{"formula": "SrRh2Sb", "sg": "R-3m", "xc": "r²SCAN", "real dielectric function ε1(633 nm)": 1.2, "imaginary relative permittivity (2nk) at 633 nm": 12}
{"formula": "tetragonal Ti2Ga2Al", "sg": "P4/m, No. 83", "xc": "r²SCAN", "real dielectric function ε1(633 nm)": 3.6, "imaginary relative permittivity (2nk) at 633 nm": 21}
{"formula": "Y2MgAg6", "sg": "C2/m", "xc": "r²SCAN", "real dielectric function ε1(633 nm)": -1.1, "imaginary relative permittivity (2nk) at 633 nm": 12}
{"formula": "cubic Ag3Te", "sg": "Pm-3m, No. 221", "xc": "r²SCAN", "real dielectric function ε1(633 nm)": 16, "imaginary relative permittivity (2nk) at 633 nm": 17}
{"formula": "cubic NbCd3", "sg": "Pm-3m, No. 221", "xc": "r²SCAN", "real dielectric function ε1(633 nm)": 8.2, "imaginary relative permittivity (2nk) at 633 nm": 12}
{"formula": "tetragonal Nb2WGa2", "sg": "P4/mbm, No. 127", "xc": "r²SCAN", "real dielectric function ε1(633 nm)": 6.4, "imaginary relative permittivity (2nk) at 633 nm": 19}
{"formula": "hexagonal Hf3Ti3CoAs2", "sg": "P-62m, No. 189", "xc": "r²SCAN", "real dielectric function ε1(633 nm)": 0.20, "imaginary relative permittivity (2nk) at 633 nm": 19}
{"formula": "tetragonal Zr8ZnC4", "sg": "I4/m, No. 87", "xc": "r²SCAN", "real dielectric function ε1(633 nm)": 1.8, "imaginary relative permittivity (2nk) at 633 nm": 13}
{"formula": "Sr2Pd2ZnAl", "sg": "Ibam", "xc": "r²SCAN", "real dielectric function ε1(633 nm)": -10, "imaginary relative permittivity (2nk) at 633 nm": 13}
{"formula": "Y2In2Ga", "sg": "C2/m", "xc": "r²SCAN", "real dielectric function ε1(633 nm)": 3.5, "imaginary relative permittivity (2nk) at 633 nm": 21}
{"formula": "orthorhombic TiNbPtAl", "sg": "Pmmm, No. 47", "xc": "r²SCAN", "real dielectric function ε1(633 nm)": -5.6, "imaginary relative permittivity (2nk) at 633 nm": 16}
{"formula": "hexagonal Ti2NiAl3", "sg": "P6_3/mmc, No. 194", "xc": "r²SCAN", "real dielectric function ε1(633 nm)": -0.55, "imaginary relative permittivity (2nk) at 633 nm": 22}